Simulation summary

Within r²SCAN, In3AsS2 (Immm) is found to have a crystallographic density Dx of 5.947 g/cm³, a mean nearest-neighbor separation of 2.761 angstrom, a unit-cell parameter a of 3.962 angstrom, a cell length b of 5.639 angstrom, a unit-cell parameter c of 12.09 angstrom and an avg. NN distance at the In site (6 neighbors) of 2.825 angstrom.
Within WC, Ga4P3As (P-43m) (on the lattice of Ga4P3Sb) is found to have a calculated direct gap Eg,dir of 0.827 eV.
MgLuNO (Pmc21) (keeping the MgLaNO lattice) was studied in PBEsol, where its total (electronic + ionic) dielectric constant equals 11.8.
Within LDA, GeSi4 (I-4m2) is found to have a calculated direct gap Eg,dir of 0.450 eV.
Within PBEsol, BaCa (Fd-3m) (on the lattice of BaSr) (remark: doubtful) is found to have an electronic mean free path ℓ at room temperature of 7.105 nm.
Pt2Mo-type MoNi2 (Immm) was studied in HSE06, where its DOS within ~0.2 eV of EF equals 0.452 states/eV per atom and its mean carrier speed at the Fermi energy equals 5.909 10⁵ m/s.
Within PET-OMAD-S (machine-learned potential), ordered MgS0.25Te0.75 (Cm) (+2% (001) biaxial strain, out-of-plane dimension fixed) is found to have an E_strained − E_unstrained of 6.347 meV atom⁻¹ and a mean in-plane stress σ∥ (positive = tensile) of 1.609 GPa.
ordered In0.5Al0.5N (Pmn21) (ε_[010] = +1.6%, uniaxial) was studied in PBEsol, where its calculated electronic band gap equals 0.97 eV. As measured, In0.5Al0.5N (alloy, wurtzite, P63mc) has an optical gap of 2.56 eV (film, sputtered on sapphire, degenerate n-type 10^20-10^21 cm-3, Burstein-Moss shifted).
Within r²SCAN+D3(BJ), D022 niobium trialuminide (-0.8% biaxial strain parallel to (110)) is found to have a DOS within ~0.2 eV of EF of 0.142 states/eV per atom, an E_strained − E_unstrained of 2.350 meV atom⁻¹ and a mean in-plane stress σ∥ (positive = tensile) of -3.063 GPa.
K5H4Br (Immm) was studied in LDA (remark: doubtful: it includes the strain energy of another functional's geometry), where its ΔHf equals -0.60 eV/atom.
MgAuCuGa (F-43m) was studied in BLYP, where its lowest optical phonon frequency at Γ (imaginary shown as negative) equals 65.69 1/cm.
SiO2 (silicon(IV) oxide) (P6322) (ε_[0001] = +1.6%, uniaxial) was studied in non-SCC DFTB (tight binding), where its E_strained − E_unstrained equals 2.630 meV atom⁻¹ and its uniaxial stress σ (positive in tension) equals 3.628 GPa.